compound & symmetry & case & functional & remark & result \\
\hline
In$_2$O$_3$ in the amorphous phase & - & In atom (neighbours O at 2.14, 2.14, 2.16, 2.18 and 2.34 Å; H at 2.04 Å; nearest metal In at 3.14 Å; 2.04 Å from the defect) at an O vacancy holding one H (charge +1; as H on metal; the missing O was bonded to 4 In; nearest metals In at 2.2 Å, In at 2.3 Å, In at 2.3 Å, In at 2.6 Å and In at 3.9 Å) & HSE06 ΔSCF on r2SCAN geometries & not checked against measurements; a learned potential made the glass; without the cell's charged background, about 0.2 eV higher per unit of positive charge & In 3d chemical shift in binding energy, referenced to the average of all In sites in the defect-free film 0.08 eV \\
the gas-phase dissociative ionization e⁻ + SiF3(iPr-amd) → SiF2(iPr-amd)⁺ + F + 2 e⁻ & - & iPr-amd: N,N'-diisopropylacetamidinato & B2GP-PLYP-D3(BJ)//ωB97X-D3(BJ) & not checked against measurements & reaction threshold energy from thermochemistry at 0 K 11.36 eV \\
amorphous In-Zn oxide (In:Zn = 1:2) & - & Zn atom (bonded to 5 O at 2.02 to 2.19 Å), defect-free, quenched sample 6 & r2SCAN with semicore states & such values missed their lab check; a learned potential made the glass & ⁶⁷Zn quadrupole coupling C_Q (eQV_zz/h) 20.8 MHz \\
Ru at the Σ9 (111)/(-1-15)[1-10] asymmetric tilt grain boundary in fcc Cu & - & substitutional (Cu replaced), solute loading 3.01 atoms per nm² & r2SCAN + Landauer transport & this method missed its lab check on pure metals' clean boundaries; a lower structure may exist; may not be converged & excess specific resistance relative to the clean boundary 0.196 fΩ m²; areal resistance 0.339 fΩ m²; electron reflection coefficient R (mean), (111) side incidence 27.1 %; electron reflection coefficient R (mean), ($\bar{1}$$\bar{1}$5) side incidence 28.0 %; ballistic Landauer conductance per unit area 0.8131 ×10¹⁵ S/m² \\
CH$_3$NH$_2$* → CH$_3$* + NH$_2$* on Si-terminated Mo$_5$Si$_3$(110) & - & - & rev-vdW-DF2 & this method missed its lab check; only an estimate, as no saddle converged & activation energy from the adsorbed reactant 1.47 eV; TS energy vs. gas-phase reactant 0.38 eV \\
monoclinic ZrO2 & P21/c & Ge on Zr's site next to Ge on Zr's site, charge +1, spin 1/2, about Ci symmetry, nucleus: Zr with 7 O at 2.04 to 2.29 Å, 4.81 Å from the atom with the most spin, mean of 2 alike & DD-PBE0 on HSE06 geometries & the isotropic part is numerically unsure by about 3 MHz; the isotropic part lacks core polarization & ⁹¹Zr Fermi contact term A$_{iso}$ 0.61 MHz \\
CH3CH(CH2)NC(CH3)NCH(CH3)CH3 adsorbed on Ni/Si-terminated NiSi(010) (axes b < a < c) & - & - & r2SCAN+rVV10//rev-vdW-DF2 & the same calculation in rev-vdW-DF2 missed its lab check & E$_{form}$ (ref. CH$_4$(g), NH$_3$(g), H$_2$(g)) 4.99 eV \\
hydroxylated monoclinic HfO2(-111), with 2.3 terminal OH and 2.3 bridging OH per nm², after 4.6 exchanges per nm² of OH for Cl & - & one impact of a neutral 25 eV Ar atom, incident along the normal, on a line that passes 0.71 Å from Cl 1.5 Å above the top and 0.86 Å from Hf 0.8 Å below the top, slab at 0 K & r2SCAN molecular dynamics & one trajectory, not a mean & maximum depth d$_{max}$ of Ar below the topmost host atom (negative above it) -1.47 Å; projectile–Cl distance of closest approach 1.71 Å; projectile–Hf distance of closest approach 2.54 Å; projectile–O distance of closest approach 2.19 Å; maximum recoil energy of any O target atom 1.18 eV; maximum recoil energy of any Hf target atom 4.33 eV \\
the reaction Co(CO)3(NO)* → Co(CO)2(NO)* + CO* on Co(0001) & - & - & harmonic transition-state theory on rev-vdW-DF2 & this method missed its lab check on barriers; the barrier may be far too high, as the top wasn't joined to the reactant; it probably has a faster way to split; no saddle, as the path falls straight to the products & log10 of the reaction probability per incident gas molecule at 300 °C 0.0 \\
single W adatom on Ta(110) with 0.25 ML Ag substituted into the top layer & - & - & r2SCAN+rVV10 & the added element's arrangement is assumed & distance to the closest Ta atom at the energetically most favorable site 2.40 Å; h$_{ad}$ at the global-minimum site (zero at the clean surface's outermost atom) 1.43 Å; Bader charge q in the most favorable site -0.47 e; adatom spin moment magnitude (Hirshfeld) at the preferred adsorption site 0.00 Bohr magnetons \\
amorphous SiOCN with 11% H (modelled as Si40O40N18C10H14) & - & reaction Si-C + H2S → Si-SH + H-C of one molecule with one Si-C bond, at one 1.88 Å bond picked as typical, with the attacked Si bonded to 2 O, 1 N and 1 C, and the leaving C to 2 H and 2 Si at angles of 106°, 106° and 129° to the bond, at the transition state & r2SCAN+rVV10 & the glass is a bond-switching model & net Bader charge of the silicon atom under attack 3.04 e; Bader effective charge of the departing C atom -1.25 e; q$_{Bader}$(S of the molecule) -0.42 e; Bader charge of the transferred hydrogen 0.22 e \\
diffusion of the Si self-interstitial along the coincidence interface of Pnma NiSi(010) with Ta-terminated WC-type TaN(0001) & - & 5:19 surface unit cells, twist angle 7.4°, in-plane strain in TaN of 3.5% and -3% & RPBE & the same calculation in r2SCAN missed its lab check; an idealized interface; may depend on the cell's width; the defect's lowest form includes an antisite, and might come apart & E$_{seg}$ relative to the same defect in bulk NiSi (negative = bound) -2.40 eV \\
β-Si$_3$N$_4$(10$\bar{1}$0) with surface densities of 4.5 nm⁻² for NH$_2$ and 4.5 nm⁻² for NH & - & band of the rock of CH3 bonded to N (mixed with the antisymmetric N-C stretch of CH3 bonded to N; the 3rd highest in wavenumber of 3 such; 6 modes per cell) at the reacting site after the step N-H* + Hf(NMe2)4 → N-Hf(NMe2)3* + HNMe2, in-plane cell area of 1.3 nm² & rev-vdW-DF2 & not checked against measurements; the product may have lower forms & out-of-plane IR intensity per cell 6.7 km/mol \\
amorphous phase of In-Ga-Zn-O with 1:3:2 cation stoichiometry & - & O atom (bonded to 1 In and 3 Ga; to 1 In and 2 Ga without the defect; 3.40 Å from the defect) at an O vacancy (charge 0; the missing O was bonded to 3 Ga; nearest metals Ga at 1.6 Å, Ga at 2.5 Å, Zn at 2.6 Å, Ga at 2.6 Å and Ga at 3.3 Å) & LAK on r2SCAN geometries & such values missed their lab check; a learned potential made the glass & ¹⁷O C_Q 2.01 MHz \\
ferroelectric Pca2_1 Hf$_{0.5}$Zr$_{0.5}$O$_2$(111) film sandwiched between Re(0001) electrodes under short-circuit conditions & - & 6 cation layers, ordered alloy, hcp Re strained to match the film, abrupt interfaces, single domain, polarization referenced to cubic fluorite & r2SCAN+rVV10 & not checked against measurements & out-of-plane electric field in the film (negative when opposite to the polarization) 1.1 MV/cm \\
reaction Cu(P(CH3)3)(Cp)* → Cu(P(CH3)3)* + (Cp)* on Al-terminated θ-CuAl2(001) precovered with 6.6 CH3 per nm² & - & in-plane cell area 1.83 nm² & harmonic transition-state theory on rev-vdW-DF2 & this method missed its lab check on clean surfaces' barriers; the saddle has no imaginary mode on a rigid slab; the surface itself rearranges; the layer rearranges into a higher form than its reference, and a lower one may exist; may be too fast, as any rise to the separated fragments isn't counted & log10(reaction probability per collision from the gas) at 300 °C, site blocking by the layer ignored -6.2 \\
vacant N site near the boundary between Si$_3$N$_4$ and GaN(1$\bar{1}$00) & - & a-Si$_3$N$_4$ side, 4.1 Å from interface 2, site with 3 Si nearest neighbors & TASK & one site in one model; shallow levels aren't counted & charge state with the lowest formation energy at every Fermi level in the GaN gap 1 e \\
La$_2$Hf$_2$O$_7$ glass & - & reaction La-O + NH3 → La-NH2 + H-O of one molecule with one La-O bond, single typical site, bond length 2.55 Å, first shell of target La: 8 O, of leaving O: 1 Hf and 3 La, angles to the bond at O: 90°, 102°, 103° & r2SCAN on r2SCAN+rVV10 geometries & the same calculation in r2SCAN+rVV10 missed its lab check on reaction energies; a learned potential made the glass; other bonds change too; the search is unsure in glasses with a metal; the energy may include a settling of the glass & ΔE$_{rxn}$ (vs. free molecule + empty glass, negative = favourable) 1.64 eV \\
atomic Ta adsorbate on Al-terminated Al$_3$Ta(110) with a preadsorbed Al density of 6.5 per nm² & - & in-plane cell area 1.4 nm² & r2SCAN+rVV10//rev-vdW-DF2 & the same calculation in rev-vdW-DF2 missed its lab check on clean surfaces; an adsorbed state may be short-lived & ΔE$_f$ (reference: Ta(s)) 1.69 eV; shift in adsorption energy vs. the clean surface (positive if weaker) -0.72 eV \\
a shorted capacitor of wurtzite Al0.86B0.14N (0001) between N-ended MoN(0001) electrodes & - & 8 cation planes thick, ordered alloy with zigzag chains of the rarer cation, NiAs-type MoN strained to fit the film, abrupt single-domain model & r2SCAN+rVV10 & the same calculation in HSE06 missed its lab check; the electrode is strained by up to 6.4%; an electrode reconstructed; sensitive to spin & Φ$_n$ (P pointing away from the interface) 4.42 eV; electron SBH at the interface on the head side of the polarization vector 2.91 eV; depth of the valence-band maximum below the electrode Fermi level (P away from the interface) 0.55 eV; p-type Schottky barrier with polarisation pointing towards the interface 2.07 eV \\
aqueous Si(OH)$_2$F-GeH$_3$ + F⁻ reaction (Si–Ge cleavage, SiGe cluster model) & - & explicit solvation by 3 further H2O, 1 mol dm⁻³ etchant, by an associative mechanism & ωB97M-V/C-PCM//B3LYP-D4 & this method missed its lab check & ΔG(separated reactants → reactant complex) at 25 °C 5.8 kJ mol⁻¹; ΔG$_{TS1}$ relative to the sum of the isolated reactants (Si–F bond making, T = 25 °C) 16.0 kJ mol⁻¹; G(first intermediate, adduct) − G(separated reactants) at 25 °C -6.5 kJ mol⁻¹; G(TS2) − G(separated reactants) for the Si–Ge bond-breaking step at 25 °C 17.7 kJ mol⁻¹; Gibbs free energy of the second intermediate (bond cleaved, new group on the central atom) relative to the separated reactants at 25 °C -9.6 kJ mol⁻¹; Gibbs energy ΔG of transition state 3 (hydrogen transfer step) with respect to infinitely separated reactants at 25 °C -4.5 kJ mol⁻¹ \\
unsaturated bond on a Ga atom bonded to three N atoms, close to the interface of HfO$_2$ on GaN(0001) & - & 0.7 Å into the GaN from interface 1, the Ga face, (0001), of GaN against HfO2, total charge 0, reaction: Ga• + HF → Ga-F + H & r²SCAN & one path at one site in one model; not checked against measurements & reaction energy from isolated reactants to isolated products 0.06 eV \\
amorphous In-Ga-O with In:Ga = 3:1 & - & In atom (bonded to 6 O at 2.15 to 2.26 Å), melt-quench model no. 5, without defects & r2SCAN with semicore states & such values missed their lab check, which had only other elements; a learned potential made the glass & ¹¹⁵In C_Q 121 MHz \\
Si-doped wurtzite Al$_{0.75}$Sc$_{0.25}$N with Si on 6.25% of cation sites and charge-compensating vacancies on 2.08% of cation sites & - & (0001) film, +3% biaxial strain, one Al$_{32}$Sc$_{12}$Si$_3$N$_{48}$ SQS, lowest-barrier unconstrained switching path found, 48 f.u. & HSE06 on r2SCAN+rVV10 geometries & not checked against measurements & ferroelectric switching barrier 47.8 meV per formula unit \\